Calculated properties

Formula; Symmetry; Case; Theory; Cell volume per atom [Å^3/atom]
Cd₂LaO₆Sb; R3̄; -; DFT (PBE); 14.8
AlGaO₆Sc₂; Cm; -; DFT (PBEsol); 10.6
In2NP; P-6m2; -; r2SCAN+D3(BJ); 24.7
F₆LiMnPd; P4₂nm; -; PBE+U; 12.5
Al₃As₄Ga; Pm; -; MACE-MPA-0+D3(BJ) (machine-learned potential); 22.9
TaMoSe4; P2/m; -; rev-vdW-DF2; 21.0
SnZnSSe; P-6m2; -; DFT-LDA; 27.5
MgSiN2; R3m; +3% biaxial strain in the (0001) plane; DFT (PBE); 11.6
Hg2Zn4Se3Te3; P3m1; -; SevenNet-l3i5 (machine-learned potential); 28.9
ZrTa2NbN4; Cmmm; at 1.5 GPa; SevenNet-l3i5 (machine-learned potential); 11.1
O₅SnW; Pmc2₁; -; PET-OMAD-S (machine-learned potential); 15.8
CIn₂Te; R3m; -; DFT (PBEsol); 24.2